DFT results

| compound | symmetry | case | functional | computed VBM–CBM gap [eV] | measured |
|---|---|---|---|---|---|
| Ga₄Al₂N₃As₃ | R3 | - | MS1 | 0.00 | - |
| Ca₂ZnO₃(010) | Immm | 14.0 Å film | vdW-DF3-opt2 | 2.32 | - |
| V₃Mo(001) | Cmcm | 6.4 Å film | r2SCAN+D3(BJ) | 0.00 | - |
| SrScAgTe₃(010) | P2₁/m | 8.5 Å film | AM05 | 1.34 | - |
| Zr₅NiZn₄ | P4/mmm | - | r2SCAN+rVV10 | 0.00 | - |
| UTcC2 | Pnma | (001) surface, 11.0 Å film | HSE06 | 0.00 | - |
| chalcopyrite-ordered GaAs₀.₅Sb₀.₅(110) | - | 6.3 Å film | evGW0@r2SCAN | 1.11 | bulk GaAs0.5Sb0.5 (alloy, F-43m): band gap 0.81 eV |
| PtPd₂Al(101) | I4/mcm | 6.7 Å film | r2SCAN+SOC | 0.00 | - |